Simulation summary

LAK run on C2Ga2HfSc3 (P3m1) finished: volume = 17.4 Å³/atom
r2SCAN meta-GGA run on silver thioaluminate (R3m) finished: density = 4.476 g/cm³, mean distance to the nearest neighbour = 2.409 Å, lattice constant a = 3.518 Å, lattice constant c = 20.67 Å, shortest distance from Ag to another atom = 2.413 Å [experimental value: AgAlS2 (chalcopyrite, I-42d): density 3.94 g/cm³]
HSE06 hybrid DFT run on Ba2MgOSr (P4/mmm) (remark: doubtful: the cell and its end members may not have kept one structure) finished: energy of mixing from Ba3MgO and Sr3MgO in the Pm-3m structure = 1.000 meV/atom
DFT (PBEsol) run on RuTeY2 (R-3m) finished: lowest optical phonon at the zone centre (negative if imaginary) = 91.81 cm⁻¹
QSGW run on CaF6Sn (P312) finished: theoretical band gap = 12.05 eV
r2SCAN meta-GGA run on La2Au4ZnCd3 (C222) finished: density of states within about 0.4 eV of the Fermi level = 0.501 states/eV per atom, highest zone-centre vibration of the computed cell = 162.6 cm⁻¹, energy of mixing from LaAu2Zn2 and LaAu2Cd2 in the I4/mmm structure = 8.687 meV/atom
HSE06 hybrid DFT run on Au2CdSe3SiTe (Cm) (remark: without LO-TO splitting) finished: highest zone-center phonon = 404 cm-1
MVS run on Cl6Na2PbSr (R3) finished: electron effective mass = 1.30 m_e